formula & symmetry & method & calculated minimum direct band gap [eV] \\
\hline
Zn$_3$O$_2$S & No. 44 & HSE06@PBE & 1.630 \\